{"compound": "Sr5Ca2", "space_group": "C2/c, monoclinic", "system": "(001)-oriented surface, 15.9 Å film", "method": "DFT-PBEsol", "mean nearest-neighbor separation [Å]": 3.989, "distance between the top and bottom atomic planes of the slab [Å]": 15.13, "minimum interatomic distance [Å]": 3.918}
{"compound": "Ti6Al2O", "space_group": "P-3m1, trigonal", "system": "(0001)-oriented surface, 18.5 Å film", "method": "DFT (r2SCAN)", "mean nearest-neighbor separation [Å]": 2.255, "distance between the top and bottom atomic planes of the slab [Å]": 16.60, "minimum interatomic distance [Å]": 2.072}